Relaxed structures from a DFT study of these cases:
- a Ga vacancy with added 3 H near the interface of Al2SiO5 on GaN(0001)
- a Ga vacancy near the interface of Al2SiO5 on GaN(0001)

They can include metastable forms and reference structures, such as a clean host or a free molecule. Learned potentials proposed many of the starting structures, and made any amorphous part.

A periodic cell (Al30Ga74H7N75O76Si15), relaxed in r2SCAN:
277
Lattice="11.4785 0 0 -0.4415 11.47 0 0.5053 -0.5656 23.5528" pbc="T T T"
N 3.592 0.923 0.026
N 7.242 8.606 0.036
N 1 10.135 0.035
N 0.473 1.663 0.056
N 2.701 3.963 0.083
N 8.08 5.553 0.074
N 10.289 7.846 0.058
N 9.387 10.873 0.07
Ga 8.463 0.725 0.492
Ga 5.389 1.494 0.493
Ga 7.576 3.732 0.542
Ga 3.643 7.534 0.532
Ga 10.691 3.003 0.642
Ga 4.512 4.516 0.578
Ga 1.422 5.295 0.625
Ga 9.883 6.004 0.602
Ga 6.701 6.827 0.618
Ga 5.852 9.833 0.554
Ga 2.824 10.553 0.585
Ga 2.248 2.191 0.684
Ga 0.591 8.331 0.652
Ga 8.942 9.081 0.712
Ga -0.325 11.379 0.712
N 8.477 0.686 2.475
N 5.401 1.443 2.475
N 7.604 3.737 2.51
N 3.623 7.559 2.534
N 5.852 9.88 2.522
N 2.763 10.616 2.549
N 2.298 2.19 2.609
N 10.696 2.978 2.588
N 4.516 4.497 2.553
N 1.433 5.293 2.578
N 9.835 6.037 2.561
N 6.73 6.809 2.58
N 0.569 8.332 2.586
N 8.956 9.1 2.63
N -0.339 11.377 2.63
Ga 6.721 0.185 3.163
Ga 3.65 0.923 3.191
Ga 0.534 1.698 3.245
Ga 8.917 2.465 3.168
Ga 5.84 3.225 3.155
Ga 2.754 3.994 3.189
Ga 11.15 4.764 3.209
Ga 8.057 5.521 3.168
Ga 4.952 6.287 3.164
Ga 1.888 7.06 3.229
Ga 10.28 7.815 3.224
Ga 7.165 8.598 3.191
Ga 4.086 9.341 3.171
Ga 1.01 10.114 3.232
Ga 9.357 10.897 3.218
N 6.727 0.179 5.126
N 8.93 2.461 5.126
N 5.84 3.226 5.117
N 2.75 3.986 5.15
N 8.062 5.518 5.127
N 4.958 6.288 5.141
N 7.167 8.599 5.144
N 4.077 9.349 5.139
N 3.636 0.929 5.151
N 0.543 1.693 5.191
N 11.154 4.756 5.155
N 1.877 7.061 5.177
N 10.275 7.827 5.172
N 0.994 10.119 5.181
N 9.372 10.891 5.164
Ga 4.518 4.505 5.747
Ga 6.73 6.801 5.721
Ga 11.579 -0.091 5.828
Ga 8.489 0.688 5.79
Ga 5.398 1.449 5.773
Ga 2.314 2.205 5.808
Ga 10.693 2.975 5.786
Ga 7.605 3.733 5.759
Ga 1.44 5.269 5.794
Ga 9.831 6.034 5.77
Ga 3.652 7.565 5.777
Ga 0.56 8.341 5.826
Ga 8.935 9.102 5.789
Ga 5.836 9.864 5.784
Ga 2.76 10.619 5.817
N 8.499 0.684 7.74
N 5.384 1.444 7.72
N 10.7 2.974 7.737
N 7.606 3.727 7.713
N 4.478 4.393 7.699
N 1.443 5.273 7.742
N 9.855 6.035 7.712
N 6.848 6.835 7.665
N 3.566 7.642 7.723
N 8.943 9.104 7.741
N 5.828 9.863 7.738
N 11.569 -0.098 7.792
N 2.297 2.194 7.777
N 0.559 8.362 7.778
N 2.742 10.625 7.782
H 5.971 6.563 8.105
H 4.694 5.267 8.178
H 4.205 7.016 8.213
Ga 6.721 0.19 8.348
Ga 8.103 5.503 8.321
Ga 3.638 0.925 8.417
Ga 0.52 1.689 8.4
Ga 8.943 2.466 8.379
Ga 5.85 3.203 8.383
Ga 2.715 3.98 8.418
Ga 11.16 4.753 8.366
Ga 1.846 7.054 8.417
Ga 10.271 7.826 8.368
Ga 7.181 8.621 8.381
Ga 9.356 10.871 8.43
Ga 4.07 9.374 8.452
Ga 0.989 10.138 8.479
N 8.072 5.541 10.231
N 6.708 0.219 10.269
N 8.945 2.486 10.337
N 5.813 3.249 10.312
N 11.164 4.753 10.314
N 1.883 7.052 10.335
N 10.299 7.81 10.302
N 7.143 8.561 10.304
N 3.635 0.909 10.383
N 0.497 1.686 10.362
N 2.729 3.993 10.369
N 4.914 6.247 10.351
N 4.066 9.299 10.386
N 9.305 10.852 10.407
N 0.975 10.168 10.492
Ga 5.399 1.458 10.948
Ga 2.284 2.197 10.898
Ga 7.59 3.793 10.857
Ga 9.822 6.039 10.862
Ga 6.654 6.75 10.856
Ga 5.841 9.871 10.906
Ga 8.434 0.708 10.967
Ga 10.695 3.003 10.983
Ga 4.503 4.54 11.026
Ga 1.433 5.297 10.975
Ga 0.574 8.32 10.957
Ga 8.901 9.008 11.017
Ga 11.48 -0.07 11.056
Ga 3.668 7.481 11.104
Ga 2.814 10.584 11.126
H 9.049 8.676 12.5
O 6.014 10.356 12.608
O 7.569 3.834 12.704
O 9.796 5.677 12.706
O 6.878 6.433 12.662
O 8.346 1.086 12.835
O 5.453 1.812 12.806
O 2.227 2.076 12.756
O 0.925 8.189 12.766
O 11.082 0.368 12.909
O 11.099 3.156 12.889
O 4.14 4.147 12.918
O 1.184 5.455 12.875
O 3.548 7.113 12.912
O 3.308 10.463 12.891
Al 7.109 2.264 13.412
Al 0.609 1.774 13.521
Al 11.138 4.832 13.497
Al 8.191 5.44 13.504
Al 3.863 2.251 13.606
Al 2.15 6.663 13.806
Al 9.499 0.18 13.889
O 8.133 10.092 14.022
Si 6.446 10.082 14.099
Si 0.542 8.833 14.197
Al 6.35 7.05 14.258
Si 4.274 4.766 14.442
O 1.332 10.218 14.445
Si 2.87 10.81 14.386
O 10.489 8.907 14.512
O 8.124 7.038 14.632
O 5.934 8.653 14.624
O 3.458 0.909 14.664
O 5.561 5.603 14.823
O 8.756 4.48 14.875
Al 8.828 8.635 14.863
O 7.113 2.405 15.084
O 4.094 3.258 15.146
O 2.949 5.515 15.109
O 1.149 7.551 15.094
O 6.469 -0.276 15.162
O 0.777 1.728 15.195
O 11.193 5.248 15.274
O 9.722 0.754 15.469
O 3.548 10.284 15.848
Si 9.758 4.76 16.033
Al 0.094 6.76 16.441
O 8.617 9.231 16.437
Al 1.059 0.827 16.578
Si 6.67 2.445 16.576
Al 5.607 -0.369 16.652
Al 3.627 2.4 16.746
O 5.306 1.524 16.846
O 10.099 3.372 16.862
O 0.753 10.58 16.882
Al 9.49 1.381 17.009
O 1.765 3.517 16.967
Al 2.776 5.046 16.966
O 9.691 6.116 16.962
O 6.602 3.899 17.221
O 2.683 0.983 17.31
O 1.461 6.184 17.424
O 11.152 8.148 17.422
Al 2.651 10.642 17.398
O 7.773 1.615 17.527
Al 11.711 3.248 17.705
O 3.891 6.619 17.695
O 6.707 6.791 17.738
O 4 3.886 17.756
Si 8.138 9.708 17.845
O 6.525 10.136 17.764
O 11.304 1.396 17.885
Si 0.385 9.427 17.981
O 9.358 -0.273 18.242
Al 8.428 6.744 18.23
O 2.021 9.062 18.2
O 4.205 10.812 18.22
Al 2.409 7.33 18.448
Si 5.317 6.905 18.526
Al 5.555 4.084 18.595
O 8.432 8.452 18.842
O 11.315 4.108 19.166
Al 5.436 10.07 19.22
O 11.239 10.201 19.219
Al 10.745 0.156 19.254
O 8.821 5.315 19.276
O 4.961 8.308 19.289
Al 7.539 1.727 19.381
O 9.163 2.545 19.447
O 6.201 2.82 19.639
O 5.38 5.587 19.553
Si 9.756 4.093 19.663
O 7.089 0.081 19.963
O 2.071 6.961 20.053
O 10.683 0.902 20.907
O 5.353 10.026 21.085
O 1.751 -0.372 21.298
O 7.666 1.97 21.343
O 1.419 2.564 21.301
O 10.118 3.815 21.292
O 2.332 4.723 21.305
O 9.394 7.3 21.295
O 6.361 7.492 21.341
O 8.046 9.859 21.341
O 4.612 2.605 21.414
O 0.238 8.646 21.447
O 2.934 9.043 21.357
Al 9.437 2.142 21.535
Si 6.243 2.93 21.509
O 6.702 4.474 21.501
Al 5.675 5.87 21.499
O 0.284 6.02 21.465
Si 2.426 6.351 21.493
O 4.058 6.676 21.504
Al 4.614 8.433 21.516
Si 6.758 10.805 21.476
Al 0.463 4.229 21.559
Al 7.936 8.139 21.683
Al 0.834 0.989 21.753
Al 3.053 3.201 21.788
Si 1.525 9.591 21.81
Si 10.879 7.314 21.852
H 4.048 0.359 22.558
H 8.546 5 22.606
H 9.897 10.231 22.604
N 7.183 -0.341 23.252
N 9.471 1.932 23.429
N 6.318 2.69 23.417
N 2.319 6.52 23.368
N 11.698 4.167 23.507
N 5.48 5.714 23.529
N 4.634 8.735 23.489

A periodic cell (Al30Ga74H7N75O76Si15), relaxed in r2SCAN:
277
Lattice="11.4785 0 0 -0.4415 11.47 0 0.5053 -0.5656 23.5528" pbc="T T T"
N 3.593 0.934 0.025
N 7.243 8.618 0.036
N 0.999 10.145 0.031
N 0.476 1.673 0.055
N 2.702 3.972 0.078
N 8.081 5.562 0.071
N 10.287 7.855 0.053
N 9.388 10.883 0.071
Ga 8.463 0.733 0.497
Ga 5.388 1.505 0.498
Ga 7.576 3.741 0.545
Ga 3.644 7.543 0.534
Ga 10.692 3.011 0.645
Ga 4.513 4.525 0.577
Ga 1.423 5.3 0.624
Ga 9.884 6.013 0.601
Ga 6.703 6.837 0.618
Ga 0.589 8.341 0.647
Ga 5.853 9.845 0.554
Ga 2.822 10.566 0.584
Ga 2.25 2.203 0.688
Ga 8.944 9.091 0.712
Ga -0.324 11.389 0.714
N 8.477 0.696 2.478
N 5.402 1.459 2.477
N 7.603 3.746 2.509
N 4.517 4.509 2.544
N 3.621 7.572 2.529
N 5.853 9.895 2.519
N 2.762 10.632 2.547
N 2.3 2.205 2.611
N 10.696 2.987 2.59
N 1.435 5.301 2.573
N 9.838 6.048 2.558
N 6.732 6.82 2.576
N 0.566 8.345 2.579
N 8.957 9.111 2.628
N -0.338 11.39 2.631
Ga 6.719 0.201 3.168
Ga 3.651 0.938 3.197
Ga 8.916 2.476 3.171
Ga 5.837 3.243 3.168
Ga 2.762 4.009 3.2
Ga 11.152 4.774 3.21
Ga 8.06 5.529 3.163
Ga 4.952 6.294 3.165
Ga 1.883 7.069 3.217
Ga 10.28 7.825 3.222
Ga 7.164 8.61 3.186
Ga 4.085 9.356 3.162
Ga 1.011 10.126 3.231
Ga 9.358 10.908 3.22
Ga 0.538 1.712 3.25
N 6.724 0.195 5.131
N 8.931 2.471 5.129
N 5.839 3.25 5.121
N 8.068 5.526 5.118
N 4.957 6.309 5.126
N 7.167 8.615 5.138
N 4.076 9.372 5.126
N 3.638 0.947 5.157
N 0.549 1.706 5.196
N 2.756 4.007 5.152
N 11.155 4.765 5.156
N 1.864 7.071 5.161
N 10.273 7.838 5.172
N 0.996 10.131 5.181
N 9.373 10.901 5.167
Ga 6.733 6.811 5.697
Ga 3.64 7.585 5.735
Ga 11.582 -0.077 5.827
Ga 8.488 0.699 5.789
Ga 5.399 1.478 5.785
Ga 2.323 2.232 5.82
Ga 10.694 2.984 5.785
Ga 7.601 3.743 5.762
Ga 4.52 4.534 5.835
Ga 1.444 5.277 5.794
Ga 9.832 6.041 5.767
Ga 0.559 8.352 5.819
Ga 8.932 9.111 5.786
Ga 5.833 9.879 5.777
Ga 2.762 10.636 5.816
N 6.831 6.817 7.649
N 8.5 0.686 7.742
N 5.392 1.472 7.733
N 10.698 2.978 7.738
N 7.608 3.732 7.719
N 4.517 4.552 7.74
N 1.443 5.278 7.745
N 9.858 6.038 7.714
N 3.562 7.631 7.686
N 8.927 9.098 7.744
N 5.826 9.87 7.738
N 11.569 -0.09 7.793
N 2.306 2.217 7.789
N 0.558 8.37 7.777
N 2.754 10.62 7.785
H 5.938 6.402 7.923
H 4.173 6.856 7.945
Ga 6.716 0.209 8.342
Ga 8.103 5.504 8.304
Ga 3.646 0.939 8.403
Ga 0.532 1.704 8.392
Ga 8.936 2.472 8.371
Ga 5.792 3.306 8.356
Ga 2.816 4.04 8.388
Ga 11.171 4.753 8.357
Ga 1.847 7.055 8.396
Ga 10.269 7.829 8.358
Ga 7.155 8.601 8.363
Ga 4.078 9.347 8.436
Ga 9.353 10.871 8.421
Ga 0.993 10.148 8.469
H 4.805 6.093 9.528
N 8.073 5.543 10.231
N 6.711 0.217 10.269
N 8.947 2.488 10.336
N 5.813 3.26 10.321
N 11.17 4.754 10.313
N 1.892 7.055 10.33
N 10.299 7.811 10.296
N 7.136 8.56 10.298
N 3.637 0.912 10.381
N 0.498 1.689 10.361
N 2.743 4.002 10.378
N 4.066 9.292 10.384
N 9.306 10.853 10.404
N 4.919 6.238 10.534
N 0.977 10.171 10.487
Ga 5.403 1.459 10.933
Ga 2.283 2.201 10.883
Ga 7.594 3.787 10.852
Ga 9.835 6.037 10.857
Ga 6.737 6.775 10.9
Ga 0.569 8.326 10.944
Ga 5.841 9.88 10.901
Ga 11.483 -0.065 11.05
Ga 8.438 0.711 10.962
Ga 10.698 3.003 10.979
Ga 1.436 5.294 10.969
Ga 8.907 9.017 11.005
Ga 4.489 4.444 11.107
Ga 2.81 10.596 11.116
Ga 3.601 7.55 11.167
H 9.007 8.652 12.485
O 6.006 10.33 12.613
O 7.567 3.831 12.703
O 9.792 5.674 12.704
O 6.845 6.411 12.688
O 8.341 1.081 12.834
O 5.446 1.812 12.799
O 2.231 2.08 12.75
O 0.923 8.179 12.751
O 11.083 0.368 12.907
O 11.098 3.154 12.887
O 1.19 5.447 12.877
O 3.55 7.108 12.941
O 3.3 10.412 12.881
O 4.145 4.143 12.959
Al 7.104 2.258 13.409
Al 0.613 1.774 13.517
Al 11.138 4.828 13.494
Al 8.192 5.425 13.511
Al 3.859 2.224 13.618
Al 2.153 6.633 13.831
Al 9.5 0.181 13.888
O 8.135 10.09 14.019
Si 6.448 10.075 14.103
Si 0.54 8.814 14.184
Al 6.353 7.038 14.298
O 1.328 10.195 14.443
Si 2.869 10.775 14.378
Si 4.28 4.743 14.489
O 10.485 8.884 14.493
O 3.455 0.872 14.644
O 8.128 7.028 14.632
O 5.945 8.646 14.641
O 8.756 4.47 14.88
O 5.563 5.589 14.859
Al 8.828 8.631 14.862
O 7.094 2.406 15.079
O 2.952 5.499 15.132
O 1.145 7.534 15.088
O 6.467 -0.278 15.158
O 0.786 1.732 15.192
O 4.086 3.23 15.166
O 11.194 5.241 15.272
O 9.723 0.756 15.467
O 3.549 10.263 15.844
Si 9.762 4.752 16.035
Al 0.087 6.754 16.445
O 8.62 9.236 16.431
Al 1.062 0.828 16.575
Si 6.667 2.442 16.577
Al 5.608 -0.374 16.651
Al 3.627 2.403 16.783
O 5.304 1.521 16.853
O 10.104 3.365 16.861
O 0.753 10.58 16.874
Al 9.491 1.376 17.011
O 1.772 3.511 16.991
Al 2.774 5.047 16.997
O 9.694 6.111 16.96
O 6.6 3.899 17.217
O 2.685 0.977 17.308
O 1.455 6.187 17.432
O 11.147 8.152 17.409
Al 2.651 10.635 17.391
O 7.774 1.614 17.522
Al 11.71 3.242 17.715
O 3.886 6.615 17.701
O 6.706 6.792 17.725
O 4.006 3.891 17.774
Si 8.138 9.71 17.841
O 6.526 10.14 17.758
O 11.308 1.393 17.886
Si 0.381 9.429 17.974
O 9.359 -0.272 18.239
Al 8.425 6.743 18.23
O 2.016 9.061 18.196
O 4.203 10.808 18.215
Si 5.319 6.909 18.524
Al 2.407 7.334 18.456
Al 5.569 4.092 18.602
O 8.43 8.452 18.834
O 11.311 4.112 19.166
Al 5.438 10.075 19.219
O 11.235 10.199 19.212
Al 10.745 0.156 19.258
O 8.815 5.313 19.273
O 4.965 8.314 19.277
Al 7.542 1.729 19.381
O 9.164 2.545 19.437
O 6.206 2.822 19.637
O 5.39 5.596 19.552
Si 9.752 4.093 19.663
O 7.085 0.084 19.957
O 2.066 6.968 20.059
O 10.683 0.905 20.907
O 5.353 10.031 21.083
O 1.747 -0.366 21.291
O 7.668 1.97 21.34
O 1.419 2.571 21.296
O 10.113 3.814 21.29
O 2.331 4.731 21.303
O 9.39 7.314 21.289
O 6.361 7.503 21.34
O 8.045 9.871 21.337
O 4.613 2.615 21.408
O 0.24 8.65 21.443
O 2.935 9.052 21.354
Al 9.437 2.142 21.543
Si 6.245 2.936 21.512
O 6.706 4.479 21.496
Al 5.681 5.879 21.504
O 0.267 6.02 21.458
Si 2.433 6.357 21.496
O 4.062 6.684 21.498
Al 4.613 8.443 21.525
Si 6.757 10.815 21.476
Al 0.46 4.236 21.561
Al 7.935 8.152 21.686
Al 0.836 0.996 21.754
Al 3.053 3.208 21.786
Si 10.875 7.319 21.848
Si 1.524 9.598 21.808
H 4.05 0.373 22.557
H 8.547 5.007 22.604
H 9.898 10.243 22.605
N 7.182 -0.332 23.251
N 9.471 1.939 23.433
N 6.319 2.699 23.413
N 2.319 6.529 23.364
N 11.698 4.174 23.505
N 5.482 5.725 23.524
N 4.634 8.746 23.49

A periodic cell (Al30Ga74H7N75O76Si15, charge +1, net moment 1 μB), relaxed in r2SCAN:
277
Lattice="11.4785 0 0 -0.4415 11.47 0 0.5053 -0.5656 23.5528" pbc="T T T"
N 3.59 0.925 0.019
N 7.242 8.609 0.036
N 0.997 10.138 0.032
N 0.471 1.665 0.055
N 2.699 3.965 0.08
N 8.078 5.555 0.073
N 10.286 7.848 0.055
N 9.386 10.875 0.071
Ga 8.462 0.726 0.49
Ga 5.387 1.494 0.485
Ga 7.576 3.734 0.536
Ga 3.64 7.536 0.524
Ga 5.852 9.837 0.546
Ga 10.69 3.006 0.638
Ga 4.51 4.516 0.57
Ga 1.417 5.295 0.614
Ga 9.883 6.006 0.595
Ga 6.701 6.83 0.611
Ga 0.587 8.335 0.644
Ga 2.82 10.556 0.575
Ga 2.247 2.192 0.676
Ga 8.942 9.084 0.708
Ga -0.327 11.381 0.708
N 8.476 0.689 2.477
N 5.399 1.444 2.47
N 7.605 3.739 2.506
N 3.619 7.565 2.532
N 5.851 9.886 2.516
N 2.758 10.623 2.543
N 2.296 2.192 2.605
N 10.695 2.981 2.589
N 4.514 4.498 2.551
N 1.429 5.296 2.571
N 9.834 6.041 2.56
N 6.729 6.812 2.578
N 0.564 8.336 2.581
N 8.954 9.103 2.629
N -0.341 11.38 2.63
Ga 5.842 3.223 3.139
Ga 4.949 6.29 3.143
Ga 6.721 0.189 3.157
Ga 3.648 0.927 3.182
Ga 0.532 1.701 3.239
Ga 8.917 2.467 3.163
Ga 2.747 3.996 3.171
Ga 11.147 4.768 3.203
Ga 8.056 5.522 3.155
Ga 1.881 7.063 3.211
Ga 10.277 7.818 3.218
Ga 7.162 8.603 3.177
Ga 4.084 9.351 3.151
Ga 1.008 10.117 3.224
Ga 9.356 10.9 3.213
N 6.727 0.184 5.126
N 3.635 0.937 5.149
N 8.931 2.465 5.127
N 5.846 3.223 5.105
N 2.74 3.989 5.138
N 8.059 5.518 5.121
N 4.946 6.291 5.134
N 7.161 8.606 5.137
N 4.077 9.366 5.123
N 0.543 1.697 5.191
N 11.152 4.762 5.157
N 1.866 7.065 5.165
N 10.27 7.83 5.174
N 0.993 10.123 5.179
N 9.37 10.893 5.165
Ga 4.513 4.49 5.699
Ga 6.72 6.803 5.691
Ga 3.636 7.587 5.727
Ga 11.578 -0.088 5.819
Ga 8.49 0.692 5.784
Ga 5.398 1.452 5.765
Ga 2.313 2.211 5.8
Ga 10.694 2.979 5.779
Ga 7.605 3.734 5.751
Ga 1.438 5.275 5.783
Ga 9.825 6.036 5.763
Ga 0.557 8.346 5.817
Ga 8.928 9.104 5.78
Ga 5.833 9.873 5.772
Ga 2.757 10.628 5.806
N 6.926 6.866 7.621
N 8.503 0.69 7.74
N 5.386 1.455 7.722
N 10.706 2.981 7.735
N 7.608 3.728 7.716
N 4.5 4.41 7.67
N 1.451 5.284 7.742
N 9.848 6.037 7.714
N 3.589 7.658 7.689
N 8.939 9.103 7.742
N 5.825 9.877 7.738
N 11.571 -0.092 7.789
N 2.311 2.216 7.779
N 0.577 8.36 7.779
N 2.744 10.633 7.779
H 4.809 5.336 7.946
H 4.348 7.049 7.979
Ga 6.726 0.203 8.344
Ga 8.088 5.498 8.326
Ga 3.64 0.934 8.411
Ga 0.528 1.698 8.393
Ga 8.951 2.469 8.375
Ga 5.857 3.209 8.375
Ga 2.734 4.003 8.411
Ga 11.166 4.756 8.363
Ga 1.873 7.056 8.41
Ga 10.278 7.827 8.358
Ga 7.161 8.63 8.381
Ga 4.072 9.389 8.441
Ga 9.358 10.88 8.426
Ga 0.99 10.146 8.471
H 4.819 6.235 9.553
N 8.075 5.548 10.242
N 6.715 0.229 10.268
N 8.952 2.494 10.337
N 5.815 3.269 10.316
N 11.177 4.76 10.313
N 1.905 7.061 10.338
N 10.302 7.814 10.293
N 7.14 8.575 10.309
N 3.64 0.919 10.383
N 0.505 1.696 10.357
N 2.749 4.012 10.374
N 4.069 9.305 10.387
N 9.311 10.86 10.406
N 0.978 10.176 10.484
N 4.929 6.264 10.562
Ga 5.405 1.459 10.948
Ga 2.285 2.203 10.896
Ga 7.604 3.791 10.868
Ga 9.841 6.043 10.866
Ga 6.756 6.793 10.924
Ga 0.57 8.332 10.947
Ga 5.842 9.893 10.914
Ga 8.443 0.716 10.972
Ga 10.704 3.008 10.987
Ga 1.436 5.307 10.988
Ga 8.918 9.026 11.012
Ga 11.488 -0.059 11.057
Ga 4.495 4.459 11.116
Ga 2.807 10.602 11.126
Ga 3.596 7.578 11.202
H 9.013 8.646 12.486
O 6.009 10.363 12.617
O 7.566 3.833 12.71
O 9.795 5.674 12.706
O 6.848 6.409 12.7
O 0.917 8.185 12.746
O 8.351 1.086 12.837
O 5.452 1.822 12.8
O 2.235 2.092 12.753
O 11.09 0.374 12.907
O 11.103 3.157 12.886
O 1.192 5.447 12.885
O 3.304 10.395 12.881
O 4.151 4.154 12.956
O 3.547 7.113 12.96
Al 7.112 2.259 13.42
Al 0.617 1.778 13.526
Al 11.136 4.828 13.509
Al 8.198 5.429 13.526
Al 3.862 2.222 13.626
Al 9.507 0.18 13.895
Al 2.157 6.622 13.855
O 8.14 10.09 14.014
Si 6.453 10.083 14.106
Si 0.539 8.814 14.183
Al 6.358 7.039 14.314
O 1.33 10.192 14.441
Si 2.873 10.765 14.38
Si 4.286 4.741 14.496
O 10.484 8.889 14.487
O 3.46 0.863 14.632
O 8.133 7.027 14.641
O 5.944 8.651 14.625
O 8.78 4.462 14.877
O 5.57 5.586 14.865
Al 8.831 8.633 14.869
O 7.1 2.411 15.086
O 2.957 5.494 15.139
O 1.143 7.534 15.086
O 6.476 -0.274 15.165
O 0.796 1.741 15.197
O 4.089 3.226 15.164
O 11.204 5.241 15.281
O 9.733 0.763 15.469
O 3.554 10.26 15.845
Si 9.772 4.75 16.046
O 8.615 9.243 16.432
Al 0.088 6.757 16.452
Al 1.066 0.835 16.582
Si 6.674 2.443 16.585
Al 5.613 -0.373 16.658
Al 3.635 2.406 16.794
O 5.31 1.524 16.856
O 10.112 3.37 16.881
O 0.755 10.587 16.875
Al 9.497 1.367 17.021
O 1.775 3.514 17.011
Al 2.776 5.049 17.012
O 9.696 6.113 16.963
O 6.613 3.901 17.223
O 2.693 0.979 17.305
O 1.456 6.191 17.436
O 11.145 8.16 17.402
Al 2.653 10.636 17.392
O 7.779 1.611 17.527
Al 11.715 3.244 17.74
O 3.886 6.615 17.704
O 6.704 6.795 17.726
O 4.017 3.896 17.773
Si 8.138 9.71 17.846
O 6.525 10.137 17.762
O 11.311 1.393 17.895
Si 0.382 9.433 17.972
O 9.362 -0.272 18.241
Al 8.425 6.743 18.232
O 2.017 9.064 18.194
O 4.204 10.81 18.217
Si 5.319 6.91 18.527
Al 2.409 7.34 18.457
Al 5.579 4.094 18.604
O 8.432 8.451 18.836
O 11.315 4.109 19.197
Al 5.436 10.074 19.223
O 11.238 10.196 19.215
Al 10.747 0.151 19.262
O 8.812 5.312 19.272
O 4.96 8.312 19.286
Al 7.542 1.723 19.384
O 9.163 2.543 19.449
O 6.207 2.819 19.64
O 5.393 5.596 19.555
Si 9.745 4.093 19.674
O 7.088 0.078 19.957
O 2.067 6.968 20.058
O 10.681 0.901 20.91
O 5.353 10.028 21.086
O 1.748 -0.37 21.293
O 7.663 1.962 21.346
O 1.418 2.565 21.296
O 10.101 3.817 21.302
O 2.331 4.724 21.3
O 9.39 7.3 21.291
O 6.359 7.497 21.342
O 8.047 9.863 21.339
O 4.612 2.607 21.412
O 0.235 8.648 21.445
O 2.933 9.047 21.357
Al 9.434 2.138 21.54
Si 6.242 2.93 21.508
Al 0.457 4.229 21.543
O 6.701 4.473 21.502
Al 5.677 5.873 21.5
O 0.279 6.02 21.464
Si 2.425 6.351 21.494
O 4.057 6.677 21.505
Al 4.612 8.436 21.515
Si 6.759 10.807 21.474
Al 7.935 8.143 21.681
Al 0.833 0.99 21.752
Al 3.051 3.202 21.782
Si 10.876 7.315 21.848
Si 1.522 9.593 21.805
H 4.046 0.362 22.551
H 8.546 5.001 22.605
H 9.895 10.234 22.604
N 7.183 -0.341 23.251
N 9.469 1.932 23.433
N 6.317 2.691 23.417
N 2.317 6.522 23.367
N 11.695 4.168 23.5
N 5.479 5.717 23.53
N 4.632 8.738 23.489
